Calculated properties

compound & symmetry & case & functional & remark & surface energy [J/m²] \\
\hline
(001)-oriented rock-salt SnTe surface & - & 15.7 Å film & PBE & doubtful: it includes the strain energy of another functional's geometry & 0.16 \\
(0001)-oriented hcp Sc surface & - & 5.1 Å film & PBE & doubtful: it includes the strain energy of another functional's geometry & 1.20 \\
(11-20)-oriented 2H-AlP surface & - & 7.7 Å film & WC & doubtful: it includes the strain energy of another functional's geometry & 0.91 \\
(110)-oriented AgCd surface & Pm-3m & 11.7 Å film & PW91 & doubtful: it includes the strain energy of another functional's geometry & 0.76 \\